Calculated properties

[r2SCAN+rVV10] Hf₂Si₂O₅N₂ in non-crystalline form, reaction Si-O + H2O → Si-OH + H-O of one molecule with one Si-O bond, at one 1.62 Å bond picked for a low transition state and for a low product, with the attacked Si bonded to 3 O and 1 N, and the leaving O to 2 Si at an angle of 132° to the bond, in the product (remark: a learned potential made the glass; other bonds change too): distance between the attacked Si and the leaving O = 2.98 Å, distance of the molecule's oxygen atom from the attacked silicon atom = 1.69 Å, interatomic distance between the reacting molecule's O and the migrating H = 2.96 Å, interatomic distance between the departing O and the migrating H = 0.98 Å
[r2SCAN+rVV10] phosphosilicate glass with one P to eight Si (modelled as Si32P4O74), reaction Si-O + HCl → Si-Cl + H-O of one molecule with one Si-O bond, at one 1.63 Å bond picked for a low product, with the attacked Si bonded to 4 O, and the leaving O to 2 Si at an angle of 137° to the bond, at the transition state (remark: the glass is a bond-switching model): distance between the attacked Si and the leaving O = 1.80 Å, distance of the molecule's chlorine atom from the attacked silicon atom = 2.43 Å, interatomic distance between the reacting molecule's Cl and the migrating H = 1.94 Å, interatomic distance between the departing O and the migrating H = 1.04 Å
[r2SCAN+rVV10] OSG network (SiCOH) of composition Si₂₂C₂₂O₃₃H₆₆ with as many CH3 groups as silicon atoms, reaction Si-O + HF → Si-F + H-O of one molecule with one Si-O bond, at one 1.63 Å bond picked for a low product, with the attacked Si bonded to 3 O and 1 C, and the leaving O to 2 Si at an angle of 135° to the bond, in the product (remark: the glass is a bond-switching model): distance between the attacked Si and the leaving O = 3.72 Å, distance of the molecule's fluorine atom from the attacked silicon atom = 1.60 Å, interatomic distance between the reacting molecule's F and the migrating H = 3.08 Å, interatomic distance between the departing O and the migrating H = 0.97 Å
[r2SCAN+rVV10] organosilicate glass (SiCOH) with CH2 as a quarter of its bridges (modelled as Si32C16O48H32), reaction Si-O + HCl → Si-Cl + H-O of one molecule with one Si-O bond, at one 1.63 Å bond picked as typical, with the attacked Si bonded to 3 O and 1 C, and the leaving O to 2 Si at an angle of 140° to the bond, with the molecule beside it, before it reacts (remark: the glass is a bond-switching model): distance between the attacked Si and the leaving O = 1.63 Å, distance of the molecule's chlorine atom from the attacked silicon atom = 5.63 Å, interatomic distance between the reacting molecule's Cl and the migrating H = 1.30 Å, interatomic distance between the departing O and the migrating H = 5.08 Å